DFT results

Ti$_{12}$Zr$_{3}$RhBa$_{16}$O$_{48}$ in R3m | DFT (r2SCAN) | elastic shear modulus: 85 GPa | tensile modulus: 211 GPa